BiAsSe2Te, sheet, two layers, turned 180°, Te over Se; LDA; binding energy of the two layers 0.119 J/m²
FeCoB2 (Pbcm), 2 + 2 superlattice; PBE (remark: not the ground state); density of states within about 0.4 eV of the Fermi level 0.702 states/eV per atom; spin polarisation near the Fermi level -38.71 %; largest spin moment on one atom 1.019 μB
4H-ZnSe; HSE06@PBE; computed band gap 2.42 eV [experiment: ZnSe (F-43m): band gap = 2.8 eV (0 K)]
YLuO3 (P3m1), 3 + 3 superlattice; MACE-MPA-0 (machine-learned potential); volume 13.3 Å³ per atom